Q: What does r2SCAN give for a Si dangling bond (backed by three O) with As in place of the Si near the interface of SiO2 on Si(110) (a-SiO2 side of interface 2, d = 4.3 Å) (remark: one site in one model; shallow levels aren't counted)?
A: The thermodynamically stable charge state across the entire band gap of Si is 0.00 e.

Task: estimate the HSE06 result for an O vacancy near the interface of HfO2/SiO2 on Si(001) (model 2) (a-SiO2, 2.6 Å from interface 1 = upper Si(001) surface in contact with SiO2) (remark: one site in one model; shallow levels aren't counted).
Answer: thermodynamically stable charge state across the entire band gap of Si 0.00 e